the gas-phase dissociation GaH(OtBu)⁺ → GaH⁺ + OtBu was studied in ωB97M-V//ωB97X-D3(BJ) (remark: not checked against measurements), where its reaction energy for dissociation at 0 K equals 4.09 eV.

Within ωB97M-V//ωB97X-D3(BJ), the gas-phase dissociation FeBr(CO)⁺ → Fe(CO)⁺ + Br (remark: not checked against measurements; unsure, as CCSD(T) disagrees) is found to have a reaction energy for dissociation at 0 K of 2.64 eV.

Within ωB97M-V//ωB97X-D3(BJ), gas-phase elimination of atomic hydrogen from SnH<sub>3</sub>(NH<sub>2</sub>)⁺ yielding SnH<sub>2</sub>(NH<sub>2</sub>)⁺ (remark: not checked against measurements) is found to have a reaction energy for dissociation at 0 K of 1.23 eV.

Within ωB97M-V//ωB97X-D3(BJ), the gas-phase dissociation SiMeCl2⁻ → SiCl2 + CH3⁻ (remark: not checked against measurements) is found to have a reaction energy for dissociation at 0 K of 4.14 eV.

Within ωB97M-V//ωB97X-D3(BJ), the gas-phase dissociation CoCp(CO)(PH3)⁺ → Co(CO)(PH3)⁺ + Cp (remark: not checked against measurements; the double hybrid and the other functionals disagree) is found to have a reaction energy for dissociation at 0 K of 2.99 eV.

Within ωB97M-V//ωB97X-D3(BJ), the gas-phase dissociation SiH3(CF3)⁻ → SiH2(CF3) + H⁻ (remark: not checked against measurements; the ion is at best metastable) is found to have a reaction energy for dissociation at 0 K of 2.72 eV.

Within ωB97M-V//ωB97X-D3(BJ), anion dissociation (NbOBr<sub>2</sub>⁻ → NbOBr + Br⁻, gas phase) (remark: not checked against measurements) is found to have a reaction energy for dissociation at 0 K of 3.16 eV.

gas-phase elimination of atomic fluorine from GaFI⁺ yielding GaI⁺ was studied in ωB97M-V//ωB97X-D3(BJ) (remark: not checked against measurements), where its reaction energy for dissociation at 0 K equals 4.17 eV.

anion dissociation (TiOI<sub>2</sub>⁻ → TiOI + I⁻, gas phase) was studied in ωB97M-V//ωB97X-D3(BJ) (remark: not checked against measurements; unsure, as CCSD(T) disagrees), where its reaction energy for dissociation at 0 K equals 2.81 eV.

Within ωB97M-V//ωB97X-D3(BJ), anion dissociation (IrF(CO)<sub>3</sub>⁻ → Ir(CO)<sub>3</sub> + F⁻, gas phase) (remark: not checked against measurements) is found to have a reaction energy for dissociation at 0 K of 2.74 eV.

Within ωB97M-V//ωB97X-D3(BJ), the gas-phase dissociation i-C3F7⁺ → C3F6 + F⁺ (parent molecule: heptafluoroisopropyl radical) (remark: not checked against measurements) is found to have a reaction energy for dissociation at 0 K of 10.34 eV.

the gas-phase dissociation SiHMe⁻ → SiMe + H⁻ was studied in ωB97M-V//ωB97X-D3(BJ) (remark: not checked against measurements), where its reaction energy for dissociation at 0 K equals 3.10 eV.

Within ωB97M-V//ωB97X-D3(BJ), the gas-phase dissociation SnF4(OH2)⁺ (in loosely held pieces) → SnF3(OH2)⁺ + F (remark: not checked against measurements; DFT may falsely share the charge between the ion's pieces) is found to have a reaction energy for dissociation at 0 K of 0.98 eV.

Within ωB97M-V//ωB97X-D3(BJ), the gas-phase dissociation GeMeF3⁻ → GeF3 + CH3⁻ (remark: not checked against measurements) is found to have a reaction energy for dissociation at 0 K of 4.04 eV.

Within ωB97M-V//ωB97X-D3(BJ), the gas-phase dissociation InH(NH2)2⁺ → InH(NH2) + NH2⁺ (remark: not checked against measurements) is found to have a reaction energy for dissociation at 0 K of 5.87 eV.

Within ωB97M-V//ωB97X-D3(BJ), the gas-phase dissociation Hf(CH2SiMe3)Cl3⁺ (rearranged) → Hf(CH2SiMe3)Cl2 + Cl⁺ (remark: not checked against measurements) is found to have a reaction energy for dissociation at 0 K of 9.40 eV.

Within ωB97M-V//ωB97X-D3(BJ), the gas-phase dissociation GaMeF2⁻ → GaF2⁻ + CH3 (remark: not checked against measurements) is found to have a reaction energy for dissociation at 0 K of 1.21 eV.

Within ωB97M-V//ωB97X-D3(BJ), the gas-phase dissociation CBr3I⁺ (rearranged) → CBr3⁺ + I (remark: not checked against measurements; the ion is at best metastable) is found to have a reaction energy for dissociation at 0 K of -0.11 eV.

the gas-phase dissociation Nb(NEt2)3⁺ (rearranged) → Nb(NEt2)2⁺ (rearranged) + NEt2 was studied in ωB97M-V//ωB97X-D3(BJ) (remark: not checked against measurements), where its reaction energy for dissociation at 0 K equals 3.92 eV.

Pd⁺ production from gas-phase PdS⁺ by loss of atomic sulfur was studied in ωB97M-V//ωB97X-D3(BJ) (remark: not checked against measurements; includes a large, rough spin-orbit shift), where its reaction energy for dissociation at 0 K equals 2.18 eV.

loss of OH from gas-phase ZrCl<sub>2</sub>(OH)<sub>2</sub>⁺ to form ZrCl<sub>2</sub>(OH)⁺ was studied in ωB97M-V//ωB97X-D3(BJ) (remark: not checked against measurements), where its reaction energy for dissociation at 0 K equals 2.26 eV.

Within ωB97M-V//ωB97X-D3(BJ), the gas-phase dissociation WO2(OMe)2⁺ → WO2(OMe)⁺ + OCH3 (remark: not checked against measurements) is found to have a reaction energy for dissociation at 0 K of 3.34 eV.

the SiHI + Br⁺ dissociation channel of isolated SiHBrI⁺ was studied in ωB97M-V//ωB97X-D3(BJ) (remark: not checked against measurements), where its reaction energy for dissociation at 0 K equals 6.75 eV.

Within ωB97M-V//ωB97X-D3(BJ), the breakup of free GaH(OH)⁺ into the OH⁺ fragment ion and its neutral partner GaH (remark: not checked against measurements) is found to have a reaction energy for dissociation at 0 K of 8.58 eV.